Computed values

Task: estimate the r²SCAN on HSE06 geometries result for a defect pair of a substitutional germanium dopant and a carbon interstitial in cubic diamond (carbon) (charge +1, spin 1/2, about C1 symmetry, nucleus: C with 4 C at 1.52 to 1.56 Å, 2.28 Å from the atom with the most spin) (remark: in a test radical the isotropic part was over 25% off the all-electron value).
Answer: ¹³C Fermi contact term a 25.2 MHz and dipolar ¹³C hyperfine coupling constant T (A∥ = a_iso + 2T) 2.44 MHz

Q: What does HSE give for a defect pair of boron substituting for silicon and antisite carbon on the silicon sublattice in β-carborundum (3C polytype, charge 0, spin 1/2, about Cs symmetry, nucleus: C with 1 C at 1.68 Å and 3 Si at 1.92 to 1.93 Å, 2.55 Å from the atom with the most spin)?
A: The ¹³C Fermi contact term a is 44.6 MHz, the dipolar ¹³C hyperfine coupling constant T (A∥ = a_iso + 2T) is 5.45 MHz, the net spin within the atom's Voronoi cell is 0.052 electrons, the integrated s spin density inside the atomic PAW sphere is 0.007 electrons and the p-projected spin magnetization within the atom's PAW sphere is 0.028 electrons.